First-principles data

[HSE06 hybrid DFT] HfZrN₂ [P6̄m2, hexagonal], carbon substitutional on nitrogen (C_N), 5.56% C-doped: density of states within about 0.4 eV of the Fermi level = 0.205 states/eV per atom
[HISS] Ra₂GeO₄(001) slab [I4/mmm, tetragonal], 13.3 Å thick film: ionization potential = 4.10 eV
[r2SCAN meta-GGA] Ga₃PSb₂ [Pmm2, orthorhombic], tellurium substitutional on antimony (Te_Sb) (site 3 of 3), 1 in every 8 substituted: lattice constant a = 4.186 Å, lattice constant b = 12.73 Å, lattice constant c = 5.867 Å, mean distance from the doped site to its 4 nearest neighbours = 2.760 Å, change in volume per atom = 1.373 %
[HISS] Hf₃Zn₂(101) slab [P4/mmm, tetragonal], 6.3 Å thick film: calculated band gap = 0.00 eV